DFT results

| crystal | symmetry | case | method | remark | specific surface energy [J m-2] |
|---|---|---|---|---|---|
| Al1 Ca1 Pt2 Si1 (100) surface | P4/nmm, no. 129 | 12.4 Å thin film | DFT-PBEsol | - | 1.23 |
| La1 Ni2 Sc1 Sn2 (10-10) surface | P-3m1, no. 164 | 7.6 Å thin film | DFT-r2SCAN | - | 1.62 |
| LaFeAl4 | Pmma | (001) surface, 13.8 Å film | DFT-HSE06 | doubtful: it includes the strain energy of another functional's geometry | 1.25 |
| Al4 N3 P1 (11-20) surface | P3m1, no. 156 | 8.2 Å thin film | PET-MAD-S 1.6 (machine-learned potential) | - | 1.16 |
| Au4 Pt1 (101) surface | I4/m, no. 87 | 6.9 Å thin film | r2SCAN+SOC | doubtful: it includes the strain energy of another functional's geometry | 1.30 |
| LiTiSi2O6 | C2/c | (001) surface, 9.9 Å film | DFT-r2SCAN | - | 1.70 |
| YWN3 | C2/m | (010) surface, 7.1 Å film | HSE12s | doubtful: it includes the strain energy of another functional's geometry | 1.41 |
| Co4 Ni3 (0001) surface | P63/m, no. 176 | 9.9 Å thin film | DFT-r2SCAN | - | 2.25 |